First-principles data

Calculations on an O atom (neighbours Zn at 2.05 Å (which has 4 O), In at 2.15 Å (5 O), In at 2.16 Å (6 O), In at 2.41 Å (6 O); 2.56 Å from the defect) at an O vacancy (charge +2; the missing O was bonded to 3 In and 2 Zn; nearest metals In at 2.3 Å, Zn at 2.5 Å, In at 2.5 Å, Zn at 2.5 Å and In at 2.6 Å) in amorphous In-Ga-Zn oxide (In:Ga:Zn = 4:1:1) with LAK with a full core hole on r2SCAN geometries (remark: such values missed their lab check; a learned potential made the glass; includes a lasting rearrangement of the glass) yield a ΔE_onset (O K-edge XAS, relative to the same atom without the defect) of -0.52 eV and a shift in the center of gravity of the O K-edge absorption relative to the same atom without the defect of -0.02 eV.

Calculations on an O atom (neighbours Ga at 1.81 Å (which has 3 O), Ga at 1.91 Å (4 O), In at 2.22 Å (5 O); 3.14 Å from the defect) at an O vacancy (charge +2; the missing O was bonded to 1 In and 1 Ga; nearest metals In at 2.4 Å, Ga at 2.5 Å, In at 3.0 Å, Ga at 3.3 Å and Zn at 3.3 Å) in amorphous InGaZnO4 of low density (4.75 g/cm³) with r2SCAN with a full core hole (remark: such values missed their lab check; a learned potential made the glass; includes a lasting rearrangement of the glass) yield a ΔE_onset (O K-edge XAS, relative to the same atom without the defect) of -0.41 eV and a shift in the center of gravity of the O K-edge absorption relative to the same atom without the defect of -0.10 eV.

With LAK with a full core hole on r2SCAN geometries, we obtain for an O atom (neighbours Ga at 2.02 Å (which has 5 O), In at 2.07 Å (5 O), In at 2.11 Å (5 O), Ga at 2.20 Å (5 O); 2.73 Å from the defect) at an O vacancy (charge 0; the missing O was bonded to 2 In and 2 Ga; nearest metals Ga at 1.5 Å, In at 1.9 Å, In at 2.3 Å, Ga at 2.5 Å and Ga at 3.4 Å) in amorphous In-Ga mixed oxide with a molar In-to-Ga ratio of 1:2 (remark: such values missed their lab check; a learned potential made the glass) a ΔE_onset (O K-edge XAS, relative to the same atom without the defect) of -0.23 eV and a shift in the center of gravity of the O K-edge absorption relative to the same atom without the defect of -0.07 eV.

With r2SCAN with half a core hole, we obtain for an O atom (of a hydroxyl; neighbours Ga at 1.89 Å (which has 4 O), Ga at 2.03 Å (6 O); H at 0.974 Å; 0.97 Å from the defect) at interstitial H (charge +1; as a hydroxyl; nearest metals Ga at 2.3 Å, Ga at 2.5 Å, Ga at 2.5 Å, Ga at 2.7 Å and Ga at 3.2 Å) in amorphous In-Ga oxide (In:Ga = 1:5) (remark: such values missed their lab check; a learned potential made the glass) a ΔE_onset (O K-edge XAS, relative to the same atom without the defect) of 2.13 eV and a shift in the center of gravity of the O K-edge absorption relative to the same atom without the defect of 1.18 eV.

Calculations on an O atom (of a hydroxyl; neighbours Zn at 2.05 Å (which has 4 O), Zn at 2.23 Å (4 O), In at 2.29 Å (6 O), Zn at 2.44 Å (5 O); H at 0.972 Å; 0.97 Å from the defect) at interstitial H (charge +1; as a hydroxyl; nearest metals Zn at 2.4 Å, Zn at 2.6 Å, Zn at 2.6 Å, In at 2.7 Å and Zn at 2.8 Å) in amorphous In-Zn mixed oxide with a molar In-to-Zn ratio of 1:2 with r2SCAN with a full core hole (remark: such values missed their lab check; a learned potential made the glass) yield a ΔE_onset (O K-edge XAS, relative to the same atom without the defect) of 1.99 eV and a shift in the center of gravity of the O K-edge absorption relative to the same atom without the defect of 0.79 eV.

Calculations on an O atom (neighbours Ga at 1.84 Å (which has 5 O), Ga at 1.86 Å (4 O), Ga at 1.96 Å (3 O); 2.85 Å from the defect) at an O vacancy (charge 0; the missing O was bonded to 3 Ga; nearest metals Ga at 1.5 Å, Ga at 1.9 Å, Ga at 2.2 Å, Ga at 3.1 Å and Zn at 3.4 Å) in amorphous Ga-Zn mixed oxide with a molar Ga-to-Zn ratio of 2:1 with r2SCAN with half a core hole (remark: such values missed their lab check; a learned potential made the glass; includes a lasting rearrangement of the glass) yield a ΔE_onset (O K-edge XAS, relative to the same atom without the defect) of -0.72 eV and a shift in the center of gravity of the O K-edge absorption relative to the same atom without the defect of -0.17 eV.

With r2SCAN with half a core hole, we obtain for an O atom (neighbours Ga at 1.86 Å (which has 4 O), In at 2.12 Å (5 O), In at 2.14 Å (5 O); 2.19 Å from the defect) at an O vacancy (charge +2; the missing O was bonded to 1 In and 2 Ga; nearest metals Ga at 1.8 Å, Ga at 2.3 Å, In at 2.5 Å, In at 3.1 Å and In at 3.4 Å) in amorphous In-Ga mixed oxide with a molar In-to-Ga ratio of 1:1 (remark: such values missed their lab check; a learned potential made the glass) a ΔE_onset (O K-edge XAS, relative to the same atom without the defect) of 0.54 eV and a shift in the center of gravity of the O K-edge absorption relative to the same atom without the defect of 0.18 eV.

Calculations on an O atom (neighbours Zn at 2.04 Å (which has 5 O), Zn at 2.07 Å (4 O), In at 2.08 Å (5 O), Zn at 2.15 Å (4 O); 2.41 Å from the defect) at an O vacancy (charge +2; the missing O was bonded to 1 In and 3 Zn; nearest metals Zn at 2.2 Å, Zn at 2.2 Å, Zn at 2.3 Å, In at 2.4 Å and Zn at 3.0 Å) in non-crystalline In–Ga–Zn oxide with [In]:[Ga]:[Zn] = 1:3:6 with r2SCAN with half a core hole (remark: such values missed their lab check; a learned potential made the glass; includes a lasting rearrangement of the glass) yield a ΔE_onset (O K-edge XAS, relative to the same atom without the defect) of -0.26 eV and a shift in the center of gravity of the O K-edge absorption relative to the same atom without the defect of 0.15 eV.